1. SiO2 on Si0.75Ge0.25(110) strained to Si, Si dangling bond (backed by three O) with added Cl (charge 0; 4.6 Å into the amorphous SiO2 from the interface; nearest its centre are Cl at 1.0 Å, Si at 1.0 Å and O at 2.1 Å) in a stack: PBEsol on HSE06 geometries (remark: atoms' shifts narrowly missed their lab check; one small model of the interface) initial-state O 1s binding-energy shift caused by the defect (one atom 3.4 Å from the defect's centre) -0.08 eV, initial-state Si 2p binding-energy shift caused by the defect (one atom 3.4 Å from the defect's centre) -0.01 eV, initial-state Si 2p binding-energy shift caused by the defect (one atom 3.6 Å from the defect's centre) 0.02 eV, initial-state O 1s binding-energy shift caused by the defect (one atom 3.7 Å from the defect's centre, the lower in value of 2 sorts there) -0.03 eV, initial-state O 1s binding-energy shift caused by the defect (one atom 3.7 Å from the defect's centre, the higher in value of 2 sorts there) 0.07 eV, initial-state O 1s binding-energy shift caused by the defect (one atom 3.8 Å from the defect's centre) -0.04 eV
2. amorphous Al2O3/amorphous InGaZnO4 heterostructure, O vacancy with added 2 F (charge 0; 2.4 Å into the amorphous Al2O3 from the interface; nearest its centre are F at 1.8 Å, O at 1.8 Å and Al at 1.8 Å) in a stack: PBEsol on HSE06 geometries (remark: atoms' shifts narrowly missed their lab check; one small model of the interface) initial-state O 1s binding-energy shift caused by the defect (one atom 4.3 Å from the defect's centre) 0.06 eV, initial-state O 1s binding-energy shift caused by the defect (one atom 4.4 Å from the defect's centre) -0.13 eV, initial-state Al 2p binding-energy shift caused by the defect (one atom 4.7 Å from the defect's centre) -0.15 eV, initial-state O 1s binding-energy shift caused by the defect (one atom 5.6 Å from the defect's centre, the lower in value of 2 sorts there) -0.27 eV, initial-state O 1s binding-energy shift caused by the defect (one atom 5.6 Å from the defect's centre, the higher in value of 2 sorts there) -0.21 eV, initial-state O 1s binding-energy shift caused by the defect (one atom 5.8 Å from the defect's centre) 0.00 eV
3. amorphous HfO2 on single-layer MoS2, O vacancy (charge 0; 4.2 Å into the amorphous HfO2 from the interface; nearest its centre are Hf at 2.0 Å, O at 2.1 Å and Hf at 2.1 Å) in a stack: PBEsol on HSE06+D3(BJ) geometries (remark: atoms' shifts narrowly missed their lab check; one small model of the interface) initial-state O 1s binding-energy shift caused by the defect (one atom 3.0 Å from the defect's centre, the 4th highest in value of 4 sorts there) -0.10 eV, initial-state O 1s binding-energy shift caused by the defect (one atom 3.0 Å from the defect's centre, the 3rd highest in value of 4 sorts there) -0.04 eV, initial-state O 1s binding-energy shift caused by the defect (one atom 3.0 Å from the defect's centre, the 2nd highest in value of 4 sorts there) 0.08 eV, initial-state O 1s binding-energy shift caused by the defect (one atom 3.0 Å from the defect's centre, the highest in value of 4 sorts there) 0.15 eV, initial-state O 1s binding-energy shift caused by the defect (mean over 3 atoms 3.1 Å from the defect's centre) 0.08 eV, initial-state Hf 4f binding-energy shift caused by the defect (one atom 3.2 Å from the defect's centre) -0.21 eV
4. amorphous HfO2/amorphous In3GaZn2O8 heterostructure, O vacancy (charge +2; 0.1 Å into the amorphous HfO2 from the interface; nearest its centre are O at 1.0 Å, Hf at 2.2 Å and Hf at 2.3 Å) in a stack: PBEsol on HSE06 geometries (remark: atoms' shifts narrowly missed their lab check; one small model of the interface; includes a wider rearrangement of the stack; atoms move off their sites) initial-state O 1s binding-energy shift caused by the defect (one atom 1.0 Å from the defect's centre) 0.65 eV, initial-state Hf 4f binding-energy shift caused by the defect (one atom 2.2 Å from the defect's centre) 0.35 eV, initial-state Hf 4f binding-energy shift caused by the defect (one atom 2.3 Å from the defect's centre) 0.03 eV, initial-state Zn 2p binding-energy shift caused by the defect (one atom 2.4 Å from the defect's centre) 1.27 eV, initial-state Zn 2p binding-energy shift caused by the defect (one atom 2.6 Å from the defect's centre) 0.24 eV, initial-state O 1s binding-energy shift caused by the defect (one atom 2.7 Å from the defect's centre) 0.24 eV
5. amorphous HfO2/amorphous InGa3Zn2O8 heterostructure, O vacancy with added N (charge +3; spin moment 2 μB; 0.1 Å into the amorphous HfO2 from the interface; nearest its centre are N at 0.0 Å, O at 1.2 Å and In at 2.3 Å) in a stack: PBEsol on HSE06 geometries (remark: atoms' shifts narrowly missed their lab check; one small model of the interface; includes a wider rearrangement of the stack; atoms move off their sites) initial-state O 1s binding-energy shift caused by the defect (one atom 1.2 Å from the defect's centre) 3.14 eV, initial-state In 3d binding-energy shift caused by the defect (one atom 2.3 Å from the defect's centre) 0.58 eV, initial-state Hf 4f binding-energy shift caused by the defect (one atom 2.6 Å from the defect's centre) 0.47 eV, initial-state O 1s binding-energy shift caused by the defect (one atom 2.8 Å from the defect's centre, the lower in value of 2 sorts there) 0.31 eV, initial-state O 1s binding-energy shift caused by the defect (one atom 2.8 Å from the defect's centre, the higher in value of 2 sorts there) 0.47 eV, initial-state O 1s binding-energy shift caused by the defect (one atom 2.9 Å from the defect's centre, the lower in value of 2 sorts there) 0.11 eV
6. (100)-oriented orthorhombic Hf0.5Zr0.5O2 on amorphous SiO2, interstitial H (charge -1; 4.2 Å into the orthorhombic Hf0.5Zr0.5O2 from the interface; nearest its centre are H at 0.0 Å, Zr at 1.9 Å and Hf at 2.0 Å) in a stack: PBEsol on HSE06 geometries (remark: atoms' shifts narrowly missed their lab check; one small model of the interface; the alloy is an ordered stand-in) initial-state O 1s binding-energy shift caused by the defect (one atom 3.4 Å from the defect's centre) -0.13 eV, initial-state O 1s binding-energy shift caused by the defect (one atom 3.6 Å from the defect's centre) -0.22 eV
7. TiN(001)/HfO2(010)/TiN(001) heterostructure with HfO2 in the monoclinic phase, O vacancy (2.2 Å into the monoclinic HfO2(010) from the electrode's outer plane; nearest its centre are Ti at 2.3 Å, Hf at 2.3 Å and Hf at 2.3 Å) in a stack: PBEsol on r2SCAN geometries (remark: atoms' shifts narrowly missed their lab check; one small model of the interface; the stack has a lower, rebuilt form) initial-state O 1s binding-energy shift caused by the defect (mean over 2 atoms 2.9 Å from the defect's centre, the lower in value of 2 sorts there) -0.01 eV, initial-state O 1s binding-energy shift caused by the defect (one atom 2.9 Å from the defect's centre, the higher in value of 2 sorts there) 0.04 eV, initial-state N 1s binding-energy shift caused by the defect (mean over 3 atoms 3.0 Å from the defect's centre) 0.05 eV, initial-state N 1s binding-energy shift caused by the defect (one atom 3.1 Å from the defect's centre) 0.04 eV, initial-state Hf 4f binding-energy shift caused by the defect (one atom 3.1 Å from the defect's centre) -0.08 eV
8. Al2O3-covered, cation-terminated In0.5Ga0.5As(001), O vacancy (charge +2; at the interface; nearest its centre are O at 1.5 Å, Ga at 1.9 Å and Al at 1.9 Å) in a stack: PBEsol on HSE06 geometries (remark: atoms' shifts narrowly missed their lab check; one small model of the interface; the alloy is an ordered stand-in) initial-state O 1s binding-energy shift caused by the defect (one atom 1.5 Å from the defect's centre) 1.24 eV, initial-state Ga 2p binding-energy shift caused by the defect (one atom 1.9 Å from the defect's centre) 0.40 eV, initial-state Al 2p binding-energy shift caused by the defect (one atom 1.9 Å from the defect's centre) 0.94 eV, initial-state O 1s binding-energy shift caused by the defect (one atom 2.3 Å from the defect's centre) 1.38 eV, initial-state In 3d binding-energy shift caused by the defect (one atom 3.1 Å from the defect's centre) 0.67 eV, initial-state As 3d binding-energy shift caused by the defect (one atom 3.1 Å from the defect's centre) 0.47 eV